crystal; space group; functional; result
orthorhombic Ti2ZrGeO8; Pmmm, orthorhombic; r2SCAN meta-GGA; average bond length from Ti to its 6 closest atoms 1.971 Å
Mg3Zr2TiN6; C2/m; HSE06 hybrid DFT; "average bond length from Ti to its 6 closest atoms 2.115 Å; average bond length from Zr to its 6 closest atoms 2.193 Å"
triclinic TiYBr2Cl4; P1, triclinic; r²SCAN+D3(BJ); average bond length from Ti to its 6 closest atoms 2.489 Å